rVV10 predicts that triclinic C14H4S12 [P-1] (at a pressure of 4 GPa) has a computed direct gap E_g,dir of 0.683 eV. DFT-LDA predicts that monoclinic K3Tl3H4F2 [C2] (at the lattice parameters of Cs3K3H4F2) (remark: doubtful) has a hole effective mass (harmonic mean over directions) of 0.578 m₀.